DFT-PBEsol gives substitutional Fe on the Pt site (Fe_{Pt}) in L12 Pt3In (1 in 24) an average DOS within approximately ±0.4 eV of the Fermi level of 0.662 states/eV per atom, a spin polarization near EF of -9.42 %, a total spin magnetic moment of the cell of 4.664 μ_B and a largest atomic spin magnetic moment of 3.239 μ_B.

r2SCAN-L predicts that substitutional Be on the Al site (Be_{Al}) (site 1 of 2) in D022 NbAl3 (I4/mmm, #139) (3.7% Be) has an average DOS within approximately ±0.4 eV of the Fermi level of 0.213 states/eV per atom.

SevenNet-0 (machine-learned potential) gives the (100) surface plane of Hg2Zn3S2Te3 (Imm2, #44) (8.4 Å film) a surface energy of 0.1 J m⁻².

DFT (LDA) gives the (010) surface of NaC (Immm) (8.1 Å film) a theoretical direct band gap of 3.191 eV.

MACE-MPA-0 (machine-learned potential) predicts that the (010) surface plane of Cr2O3 (Immm, #71) (3.9 Å film) (remark: not the ground state) has a surface energy of 1.1 J m⁻².

r2SCAN+D3(BJ) gives a freestanding sheet of Sb4Se3Te3 (Cm, #8) (1 layer) a theoretical electronic band gap of 0.8 eV. Measurements on bulk Sb2Se1.5Te1.5 (alloy) find an optical gap of 0.09 eV (optical properties).

DFT-PBEsol predicts that P substituting for N in Ca2PtAuN (P4/mmm) (1 in 8) has a substitution energy of 1.1 eV.

rMS-RPBEl gives a neutral B-on-N antisite defect (B_{N}) in Mg3BN3 (P6_3/m, #176) (28-atom cell, from the pure elements) a formation energy of 5.0 eV.